NaCaPd8Al2 (space group P4/nmm) by r2SCAN meta-GGA => ΔH_f -0.6 eV per atom
sodium barium calcium phosphide Na3Ba24Ca46P47 (space group P31m) by r2SCAN meta-GGA => ΔH_f -1.3 eV per atom
lithium beryllium indium telluride LiBe2InTe4 (space group I-4) by HSE06 hybrid DFT => ΔH_f -0.6 eV per atom
Ca4P2I (space group R-3m) by r2SCAN+rVV10 => ΔH_f -1.4 eV per atom
V5Si6As4 (space group Cmm2) by r2SCAN meta-GGA => ΔH_f -0.4 eV per atom
rubidium rhodium antimonide RbRh2Sb2 (space group I4/mmm) by r2SCAN+rVV10 => ΔH_f -0.5 eV per atom
bismuth cadmium iodide Bi2Cd3I12 (space group P-31m) by r2SCAN meta-GGA => ΔH_f -0.6 eV per atom
Li2GdSiN3 (space group C2/m) by r2SCAN+rVV10 => ΔH_f -1.2 eV per atom
Ba2Sc2B4O11 (space group P-1) by PBE0 => ΔH_f -3.1 eV per atom
potassium sodium barium oxide K3Na5Ba4O8 (space group P-3m1) by r2SCAN+rVV10 => ΔH_f -1.9 eV per atom
ilmenite NaSbO3 (space group R-3) by r2SCAN+rVV10 => ΔH_f -1.8 eV per atom
BaLa3Al4O12 (space group Im-3m) by r2SCAN meta-GGA => ΔH_f -3.4 eV per atom
manganese arsenide Mn3As4 (space group C2/m) by r2SCAN meta-GGA => ΔH_f -0.3 eV per atom
RbNb2W13Bi2 (space group P4/nmm) by r2SCAN+rVV10 => ΔH_f 0.0 eV per atom
Ni11CuB12 (space group Cm) by r2SCAN meta-GGA => ΔH_f -0.2 eV per atom
strontium tungsten oxide Sr3WO6 (space group P2_1/c) by r2SCANh => ΔH_f -3.0 eV per atom
CaSr2GeI2 (space group C2/m) by r2SCAN+rVV10 => ΔH_f -1.3 eV per atom
Sr5Cu12ZrSi6Se24 (space group C2) by r2SCANh => ΔH_f -0.8 eV per atom
Zr2Y2O6ClF (space group R3m) by r2SCAN+rVV10 => ΔH_f -3.8 eV per atom
NiSbAs (space group P2_13) by r2SCAN meta-GGA => ΔH_f -0.2 eV per atom
BaPbAlTaO6 (space group F-43m) by r2SCAN meta-GGA => ΔH_f -2.9 eV per atom
tantalum molybdenum carbide Ta4MoC5 (space group I4/m) by r2SCAN meta-GGA => ΔH_f -0.5 eV per atom
HfB2O5 (space group P21/c) by HSE06 hybrid DFT => ΔH_f -2.9 eV per atom
Cu-Sn compound Cu5Sn4 (space group C2/m) by r2SCAN meta-GGA => ΔH_f 0.0 eV per atom
Zn7SnGe8O24 (space group Pm) by r2SCANh => ΔH_f -1.6 eV per atom
Ni3GeSb (space group Pnma) by r2SCAN meta-GGA => ΔH_f -0.2 eV per atom
magnesium selenide MgSe (space group P6_3/mmc) by r2SCAN meta-GGA => ΔH_f -1.4 eV per atom [measured: MgSe (phase not stated): formation enthalpy -272.9 kJ/mol]
tantalum carbide Ta9C10 (space group P-1) by r2SCAN meta-GGA => ΔH_f -0.5 eV per atom
zirconium niobium carbide Zr2NbC3 (space group Immm) by r2SCAN meta-GGA => ΔH_f -0.9 eV per atom
mercury gallium oxide HgGaO2 (space group P2/m) by r2SCANh => ΔH_f -1.3 eV per atom
K-Na-Pt-Al compound KNaPt4Al8 (space group P3m1) by r2SCAN meta-GGA => ΔH_f -0.8 eV per atom
mercury molybdenum telluride HgMo2Te4 (space group P-3m1) by r2SCAN+rVV10 => ΔH_f -0.3 eV per atom